{"formula": "MgSeO4·2H2O", "sg": "R3", "xc": "r2SCAN", "remark": "with most of the surface rearranged", "flatness of the equilibrium crystal shape": 1}
{"formula": "Sr3TaO6", "sg": "P21/c", "xc": "r2SCAN", "flatness of the equilibrium crystal shape": 1.09, "surface area fraction of the dominant form on the equilibrium crystal shape [%]": 35, "average surface energy γ_avg of the Wulff particle [J/m^2]": 0.58}
{"formula": "Cs3Ga2BTe2S4", "sg": "P-1", "xc": "r2SCAN+rVV10", "remark": "with most of the surface rearranged", "flatness of the equilibrium crystal shape": 1.55, "surface area fraction of the dominant form on the equilibrium crystal shape [%]": 26}
{"formula": "TaW10Mo3As", "sg": "P4/nmm", "xc": "r2SCAN", "flatness of the equilibrium crystal shape": 15.08, "surface area fraction of the dominant form on the equilibrium crystal shape [%]": 89, "average surface energy γ_avg of the Wulff particle [J/m^2]": 0.52, "Wadell sphericity of the Wulff polyhedron": 0.35}
{"formula": "Na2Mg5Al18O32F2", "sg": "R-3m", "xc": "r2SCAN", "flatness of the equilibrium crystal shape": 4.97, "elongation of the crystal's equilibrium form": 1, "formation energy at a particle size of 5 nm [eV per atom]": -3.141}
{"formula": "CsTi24Ta6Ga9C18O6", "sg": "P-62m", "xc": "r2SCAN", "flatness of the equilibrium crystal shape": 5.78, "surface area fraction of the dominant form on the equilibrium crystal shape [%]": 76, "average surface energy γ_avg of the Wulff particle [J/m^2]": 0.67, "formation energy at a particle size of 5 nm [eV per atom]": -1.094, "Wadell sphericity of the Wulff polyhedron": 0.57}
{"formula": "CrGeSbO6", "sg": "P42nm", "xc": "r2SCAN+U", "flatness of the equilibrium crystal shape": 1, "average surface energy γ_avg of the Wulff particle [J/m^2]": 1.59}
{"formula": "K9Ga25As20", "sg": "P-43m", "xc": "r2SCAN+rVV10", "remark": "with most of the surface rearranged", "flatness of the equilibrium crystal shape": 1, "elongation of the crystal's equilibrium form": 1, "formation energy at a particle size of 5 nm [eV per atom]": -0.310}
{"formula": "CsTa14Nb4W16S4", "sg": "P4/mmm", "xc": "r2SCAN", "flatness of the equilibrium crystal shape": 8.84, "average surface energy γ_avg of the Wulff particle [J/m^2]": 0.65}
{"formula": "Sr2(SO4)2·H2O", "sg": "P31", "xc": "r2SCAN", "remark": "with most of the surface rearranged", "flatness of the equilibrium crystal shape": 1}
{"formula": "Ba3VO5", "sg": "P4/mmm", "xc": "r2SCAN", "flatness of the equilibrium crystal shape": 1.46, "elongation of the crystal's equilibrium form": 1}
{"formula": "SiO2", "sg": "I-42d", "xc": "r2SCAN", "remark": "with most of the surface rearranged", "flatness of the equilibrium crystal shape": 1, "surface area fraction of the dominant form on the equilibrium crystal shape [%]": 59, "Wadell sphericity of the Wulff polyhedron": 0.88}
{"formula": "LiZnGaSi3S3", "sg": "Pmc21", "xc": "r2SCAN+rVV10", "flatness of the equilibrium crystal shape": 2.41, "surface area fraction of the dominant form on the equilibrium crystal shape [%]": 57, "average surface energy γ_avg of the Wulff particle [J/m^2]": 0.67}
{"formula": "Al2SnS4", "sg": "P43212", "xc": "r2SCAN+rVV10", "flatness of the equilibrium crystal shape": 1, "Wadell sphericity of the Wulff polyhedron": 0.82, "formation energy at a particle size of 5 nm [eV per atom]": -0.930}
{"formula": "Cs2InGaF6", "sg": "P1", "xc": "r2SCAN", "flatness of the equilibrium crystal shape": 1.06, "surface area fraction of the dominant form on the equilibrium crystal shape [%]": 17, "Wadell sphericity of the Wulff polyhedron": 0.91}